{"formula": "AuAgRb2Cs2P2", "sg": "No. 5", "xc": "DFT-r2SCAN", "shear sound speed (polycrystalline) [km s⁻¹]": 1.241, "θD from elastic constants [K]": 128.9}
{"formula": "Ag2Cu4BiAsSe8", "sg": "Amm2", "xc": "PET-OMat-S (machine-learned potential)", "shear sound speed (polycrystalline) [km s⁻¹]": 1.535, "θD from elastic constants [K]": 177.5}